First-principles data

At the PBE level, tetragonal RuNi (P4/nmm) shows a formation energy of 0.10 eV per atom.

According to PET-MAD-S 1.6 (machine-learned potential), orthorhombic W3MoSi8 (Cmmm) (-0.5% biaxial strain in the (100) plane) has a volume of 13.2 Å³ per atom.

According to GFN1-xTB (tight binding), orthorhombic InGaAl3P5 (Imm2) has a shear modulus (Hill average) of 34.08 GPa and a Young's modulus (Hill average) of 88.11 GPa.

At the SevenNet-0 (machine-learned potential) level, monoclinic Y4P3F3 (P2/m) shows a formation energy of -2.38 eV per atom.

At the r2SCAN level, Ca6BiPbN2 (Fm-3m) (remark: without LO-TO splitting) shows a highest zone-center phonon of 393 cm⁻¹.

According to PBE, Zn2SnGeO6 (R3) (+2% biaxial strain in the (0001) plane, other dimensions held) has a calculated band gap of 1.37 eV.

According to MACE-MPA-0 (machine-learned potential), cubic Ca2MgOsO6 (Fm-3m) (remark: without LO-TO splitting) has a highest zone-center phonon of 823 cm⁻¹.

At the PBE+D3(BJ) level, SrAu2 (P6/mmm) (-0.5% biaxial strain in the (0001) plane) shows a lowest optical phonon at the zone centre (negative if imaginary) of 50.14 cm⁻¹.

At the r2SCAN level, Al3As2Sb (P3m1) shows a calculated band gap of 1.04 eV.

At the HSE06@PBE level, monoclinic MgSnZn2O4 (Cm) (+3% uniaxial strain along [001]) shows a calculated smallest direct gap of 2.874 eV.

At the rVV10 level, WMo3O12 (Pm) (+1.2% biaxial strain in the (001) plane) shows a calculated band gap of 1.62 eV.

According to LDA, tetragonal CsRbF2 (P4/mmm) (remark: doubtful) has a hole mass (harmonic mean over directions) of 1.843 m_e.